TiS (No. 194) by GGA-PBEsol → density of states within about 0.4 eV of the Fermi energy 0.550 states/eV per atom
NiAu₃In₈ (No. 221) by vdW-DF-cx → density of states within about 0.4 eV of the Fermi energy 0.369 states/eV per atom
ScZrIr2 (C2/m) by GGA-PBEsol → density of states within about 0.4 eV of the Fermi energy 0.582 states/eV per atom, highest Γ-point phonon frequency of the simulation cell 277.3 cm-1
HfSc₃Co₂ (No. 42) by r2SCAN meta-GGA → density of states within about 0.4 eV of the Fermi energy 1.041 states/eV per atom, highest Γ-point phonon frequency of the simulation cell 248.5 cm-1, energy of mixing ΔE_mix (reference states: Sc₂Co and Hf₂Co, both in space group I4/mcm) 20.28 meV atom⁻¹
TiVB₄ (No. 191), superlattice period 1 + 1 by HSE06 hybrid DFT → density of states within about 0.4 eV of the Fermi energy 0.256 states/eV per atom
TaNbN2 (Amm2) by AM05 → density of states within about 0.4 eV of the Fermi energy 0.198 states/eV per atom, energy of mixing ΔE_mix (reference states: NbN and TaN, both in space group P63/mmc) -5.999 meV atom⁻¹
Sr₃Ca₃CoCu₂Al₃ (No. 8), at 0.5 gigapascals by HSE03+SOC → density of states within about 0.4 eV of the Fermi energy 0.760 states/eV per atom
La₃YSc₄Sb₄ (No. 107) by r2SCAN+SOC → density of states within about 0.4 eV of the Fermi energy 0.970 states/eV per atom